First-principles data

Crystal	Symmetry	Functional	Remark	ΔE_mix vs. R3m SnGe3S2Se2 and R3m SnGe3S2Te2 [meV/atom]
monoclinic Sn2Ge6S4Te3Se	#8	LDA	doubtful: it includes the strain energy of another functional's geometry	3.161